According to MACE-MPA-0 (machine-learned potential), Sr2In2O5 (I-42m) has a shear modulus (Hill average) of 31.11 GPa, a Young's modulus (Hill average) of 84.14 GPa, an elastic constant C11 of 124.4 GPa, an elastic constant C12 of 62.58 GPa, an elastic constant C13 of 89.96 GPa and an elastic constant C33 of 134.9 GPa.
At the PET-OMAD-S+D3(BJ) (machine-learned potential) level, BeZn4S5 (I-4m2) shows a shear modulus (Hill average) of 38.46 GPa, a Young's modulus (Hill average) of 100.3 GPa, an elastic constant C11 of 144.5 GPa, an elastic constant C12 of 38.88 GPa, an elastic constant C13 of 69.51 GPa and an elastic constant C33 of 120.3 GPa.
At the PET-OMAD-S (machine-learned potential) level, NaBiSe2 (R3m) shows a shear modulus (Hill average) of 14.92 GPa, a Young's modulus (Hill average) of 39.06 GPa, an elastic constant C11 of 63.21 GPa, an elastic constant C12 of 21.99 GPa, an elastic constant C13 of 18.83 GPa and an elastic constant C33 of 61.49 GPa.
According to MACE-MPA-0 (machine-learned potential), CaCo2GeP (I4mm) has a shear modulus (Hill average) of 62.64 GPa, a Young's modulus (Hill average) of 156.5 GPa, an elastic constant C11 of 188.8 GPa, an elastic constant C12 of 61.20 GPa, an elastic constant C13 of 73.99 GPa and an elastic constant C33 of 144.4 GPa.